## gas-phase dissociation ZnMeI → ZnMe + I
r2SCAN-D4//ωB97X-D3(BJ) results
remark: not checked against measurements
bond cleavage energy at 0 K: 3.46 eV

## Ta(NMe2)5 adsorbed on a free monolayer of MoS2, molecular adsorption, coverage 0.72 nm⁻²
HSE06-D3//r2SCAN+rVV10 results
remark: not checked against measurements
electronic adsorption energy ΔE_ads, exothermic negative: -1.14 eV